DFT results

r²SCAN run on ScGaN2 (Cm), (010) surface, 5.1 Å film finished: ionization potential = 4.49 eV